MACE-MPA-0 (machine-learned potential) run on ordered ZrTe0.5Se1.5 [Cm] finished: bulk elastic modulus = 63 GPa
WC run on NbNi (110) [P4/mmm], 13.4 Å thick (remark: doubtful: it includes the strain energy of another functional's geometry) finished: surface energy γ = 2.49 J/m²
hybrid DFT (HSE06) run on Zn2Al7 [P-31m] finished: theoretical VBM–CBM gap = 0.00 eV
DFT (r2SCAN) run on Au4Ag3Sn2 (110) [C2/m], 7.7 Å thick finished: N(E) within ~0.2 eV of EF = 0.314 states/eV per atom